Within DD-PBE0 on HSE06 geometries, As on Ga's site next to a vacancy of Ga in zinc-blende GaAs [F-43m] (charge 0, spin 1/2, about C1 symmetry, nucleus: As with 4 Ga at 2.45 to 2.47 Å, 4.05 Å from the atom with the most spin) (remark: probably depends on the cell's size; the isotropic part lacks core polarization) is found to have a ⁷⁵As isotropic hyperfine coupling constant a_iso of 14.7 MHz and a ⁷⁵As anisotropic hyperfine constant b (A∥ = a + 2b) of 15.3 MHz.